Simulation summary

compound & case & theory & remark & Bader charge QB (reacting O, TS) [e] & Bader charge QB (reacting H, TS) [e] & Bader charge QB (reacting In, TS) [e] & Bader charge QB (reacting C, TS) [e] \\
\hline
(101) face of α-cristobalite (SiO2) bearing 4.9 single silanols (≡Si–OH) per square nanometre & reaction B-O-H* + InMe3 → B-O-InMe2* + CH4 (next cycle's ligand exchange; following O-H* + BCl3 → O-BCl2* + HCl and then O-BCl2* + H2O → O-BCl(OH)* + HCl and then O-BCl(OH)* + H2O → O-B(OH)2* + HCl; the grafted B is bonded to one O of the surface), cell area 1.63 nm² & r²SCAN+rVV10 & charges from the smooth valence density & -1.46 & 0.48 & 1.35 & -0.37 \\